{"compound": "amorphous gallium zinc oxide with an atomic Ga:Zn ratio of 5:1", "system": "Zn atom (bonded to 4 O; 2.64 Å from the defect) at interstitial H (charge +1; as a hydroxyl; nearest metals Ga at 2.5 Å, Ga at 2.5 Å, Zn at 2.6 Å, Zn at 2.9 Å and Ga at 3.1 Å)", "method": "LAK on r2SCAN geometries", "remark": "such values missed their lab check; a learned potential made the glass", "quadrupole coupling C_Q of ⁶⁷Zn [MHz]": -17.4}
{"compound": "diamond cubic Si", "space_group": "Fd-3m", "system": "In on Si's site next to a vacancy of Si, net spin 1 μB at charge 0 and 2 μB at charge -1", "method": "r2SCAN", "remark": "it has rearranged away from the named sites; the spin is unsure; such values missed their lab check", "emission width at 0 K (electron capture at charge 0) [eV]": 0.06, "emission width at 0 K (hole capture at charge -1) [eV]": 0.06}
{"compound": "Ba2Mg3Si4", "space_group": "No. 12", "system": "r2SCAN-optimized geometry with lattice parameters b < a < c", "method": "LAK", "mean Fermi velocity [×10⁵ m/s]": 3.76}
{"compound": "fluorine-functionalized amorphous Al2O3 at a coverage of 7.2 F/nm²", "system": "reaction [C6H7N]* + MoO2Cl2 → [C6H7N]·MoO2Cl2 at a full inhibitor layer of aniline (bound by aniline → aniline*; 0.9 per nm²), 1.11 nm² slab cell, gas phase at 10 Pa", "method": "transition-state theory on optB88-vdW//r2SCAN+rVV10", "remark": "not checked against measurements; one patch of a glass that a learned potential made; the slab has a lower form; with estimated vibrations", "log10 of the net rate per site in s⁻¹, ignoring competing reactions (250 °C)": -9.6, "log10 of the net rate per site in s⁻¹, ignoring competing reactions (400 °C)": -6.3, "log10 of the net rate per site in s⁻¹, ignoring competing reactions (550 °C)": -4.3}
{"compound": "amorphous InGaZnO_x (In/Ga/Zn molar ratio 1/1/2)", "system": "12 non-hydroxyl O atoms (those within 4 Å of the defect) at interstitial H (charge -1; as a hydroxyl; nearest metals Ga at 2.3 Å, Zn at 2.4 Å, Zn at 2.5 Å, Zn at 2.5 Å and In at 3.1 Å)", "method": "r2SCAN", "remark": "not checked against measurements; a learned potential made the glass; it may ionize in a larger cell; metals trap two of the electrons, and in HSE06 such forms are almost never as stable as charge +1; without the cell's charged background, about 0.2 eV higher per unit of positive charge", "mean initial-state O 1s binding-energy shift (relative to the same atoms without the defect) [eV]": 0.03}
{"compound": "amorphous InGaZnO4 of low density (5.24 g/cm³)", "system": "Ga atom (bonded to 4 O; 3.77 Å from the defect) at an O vacancy holding one H (charge -1; as H on metal; the missing O was bonded to 2 Ga and 2 Zn; nearest metals Ga at 1.8 Å, Zn at 2.5 Å, Ga at 2.9 Å, In at 3.3 Å and Zn at 3.5 Å)", "method": "LAK on r2SCAN geometries", "remark": "such values missed their lab check; a learned potential made the glass; it may ionize in a larger cell; metals trap two of the electrons, and in HSE06 such forms are almost never as stable as charge +1; includes a lasting rearrangement of the glass", "quadrupole coupling C_Q of ⁷¹Ga [MHz]": -11.9}
{"compound": "sinoite (Si2ON2)", "system": "Cl_O center", "method": "DD-RSH-CAM", "remark": "the carriers may be the host's own; a further charge may be stable; this method missed its lab check", "highest stable charge [e]": 1, "lowest stable charge [e]": -1}
{"compound": "CH2CHC(O)CHCHCHCH on Ni(111)", "method": "rev-vdW-DF2", "remark": "close to its periodic image, so may depend on the cell's size", "shortest bond from adsorbate C to surface Ni [Å]": 1.90, "shortest bond from adsorbate O to surface Ni [Å]": 1.94, "longest C-C bond length within the adsorbate [Å]": 1.47, "C-O bond length within the adsorbate [Å]": 1.32}